Simulation summary

amorphous C75H15B10 at 2.943 g/cm³ was studied in r²SCAN+rVV10 (remark: a learned potential made the glass), where its E-modulus equals 607 GPa, its mean number of nearest neighbours equals 3.82, its average bond distance equals 1.533 Å, its energy of formation ΔE_f equals 0.455 eV/atom and its pressure equals 22 GPa.